DFT results

At the r2SCAN with HSE06 band edges level, antisite Li on the Nb sublattice in rhombohedral ordered LiTa0.25Nb0.75O3 in R3 (site 3a at 0 0 0.11, in the growth that favours it most) (remark: further charges may be stable) shows a formation energy with Fermi level in mid gap of 3.42 eV. At the r2SCAN with HSE06 band edges level, a substitutional Cl impurity at the O site in tetragonal Zn2SiO4 in I-42d (in the growth that favours it most) shows a formation energy with Fermi level in mid gap of 1.01 eV. At the r2SCAN+rVV10 with HSE06 band edges level, interstitial Hg in MgHgTe2 in I-42d (in the growth that favours it most) (remark: further charges may be stable) shows a formation energy with Fermi level in mid gap of 1.08 eV. At the r2SCAN+rVV10 with HSE06 band edges level, antisite O on the Se sublattice in orthorhombic Ba2OSe in Pmn21 (in the growth that favours it most) shows a formation energy with Fermi level in mid gap of 0.39 eV. At the r2SCAN with HSE06 band edges level, a substitutional K impurity at the Ba site in orthorhombic BaGe2O5 in Cmce (in the growth that favours it most) (remark: further charges may be stable) shows a formation energy with Fermi level in mid gap of 0.62 eV. At the r2SCAN with HSE06 band edges level, a substitutional Nb impurity at the Zr site in triclinic ordered Hf0.875Zr0.125O2 in P1 (in the growth that favours it most) shows a formation energy with Fermi level in mid gap of -0.44 eV. According to r2SCAN with HSE06 band edges, a substitutional La impurity at the Ba site in monoclinic BaSn2O3 in C2/c (in the growth that favours it most) (remark: further charges may be stable) has a formation energy with Fermi level in mid gap of 0.60 eV. According to r2SCAN with HSE06 band edges, a substitutional B impurity at the C site in hexagonal Al5C3N in P63mc (site 2a at 0 0 0.35, in the growth that favours it most) has a formation energy with Fermi level in mid gap of 0.13 eV. According to r2SCAN with HSE06 band edges, a substitutional Mg impurity at the In site in orthorhombic ZnInAlO4 in Cmcm (in the growth that favours it most) (remark: further charges may be stable) has a formation energy with Fermi level in mid gap of 0.78 eV. According to r2SCAN with HSE06 band edges, interstitial Cd in orthorhombic ordered Cd0.75Zn0.25O in Pmn21 (in the growth that favours it most) (remark: further charges may be stable) has a formation energy with Fermi level in mid gap of -0.75 eV. According to r2SCAN with HSE06 band edges, the W interstitial in rhombohedral ordered PbZr0.5Ti0.5O3 in R3m (in the growth that favours it most) (remark: further charges may be stable) has a formation energy with Fermi level in mid gap of 4.14 eV. At the r2SCAN+rVV10 with HSE06 band edges level, interstitial Ca in monoclinic Ca5MgTe6 in C2/m (in the growth that favours it most) (remark: further charges may be stable) shows a formation energy with Fermi level in mid gap of 1.42 eV. According to r2SCAN with HSE06 band edges, the H interstitial in orthorhombic Ba2Bi2O7 in Imma (in equilibrium with the phases into which the crystal would decompose) has a formation energy with Fermi level in mid gap of -0.61 eV. At the r2SCAN+rVV10 with HSE06 band edges level, a substitutional Gd impurity at the Hf site in rhombohedral HfS2 in R-3m (in the growth that favours it most) shows a formation energy with Fermi level in mid gap of 1.20 eV. At the r2SCAN with HSE06 band edges level, a substitutional La impurity at the Ba site in hexagonal Ba3(BO3)As in P63/mmc (site 2b at 0 0 0.25, in the growth that favours it most) (remark: further charges may be stable) shows a formation energy with Fermi level in mid gap of 0.21 eV. At the r2SCAN with HSE06 band edges level, a substitutional Sb impurity at the Ge site in hexagonal BaGeSi3O9 in P-6c2 (in the growth that favours it most) shows a formation energy with Fermi level in mid gap of 0.01 eV.